{"formula": "Pt3CuZn6", "sg": "P21/m", "xc": "DFT (r2SCAN)", "Drude plasma frequency [eV]": 5.78, "square root of the mean-square Fermi velocity [×10⁵ m/s]": 8.07, "interconnect figure of merit ρλ [×10⁻¹⁶ Ω m²]": 12.5, "plasma frequency along the direction where it is lowest [eV]": 4.35, "largest intraband plasma frequency [eV]": 7.42, "ρλ product along the best axis [×10⁻¹⁶ Ω m²]": 7.92}
{"formula": "MgW4O12", "sg": "P1", "xc": "r2SCAN+U shifted to the HSE06 gap", "calculated absorption edge offset above E_g [eV]": 0.43, "photon energy at which the direct absorption coefficient reaches 10 μm⁻¹ [eV]": 1.21, "α_dir(589 nm) [per μm]": 17, "photovoltaic efficiency limit of a 0.5 μm film from direct optical transitions [%]": 13.4}
{"formula": "Sc3Ru3Ga2B", "sg": "P-62m", "xc": "DFT (r2SCAN)", "shortest Ru–B bond length [Å]": 2.31, "shortest Sc–B bond length [Å]": 2.54, "shortest Ru–Ga bond length [Å]": 2.71}
{"formula": "TiAu3", "sg": "Pmmn", "xc": "DFT (r2SCAN)", "magnitude of the Ti spin magnetic moment with spin-orbit coupling [Bohr magnetons]": 0.52}
{"formula": "BaB4O6F2", "sg": "P21/c", "xc": "DFT (r2SCAN)", "energy above the hull (EAH) [meV/atom]": 0.0, "atomisation energy per atom [eV/atom]": 6.47, "crystal density [g cm⁻³]": 3.58}
{"formula": "(ClF2)(AsF6)", "sg": "C2/c", "xc": "r2SCAN+rVV10", "electron effective mass [mₑ]": 7.50}
{"formula": "Mg7Au2", "sg": "P-3m1", "xc": "DFT (r2SCAN)", "electronic density of states at the Fermi level N(E_F) [per eV per atom]": 0.28}
{"formula": "Rb7N12Se", "sg": "R-3", "xc": "DFT (r2SCAN)", "avg. Bader vol. (Rb) [Å3]": 26.8, "avg. Bader vol. (N) [Å3]": 17.0, "avg. Bader vol. (Se) [Å3]": 44.2}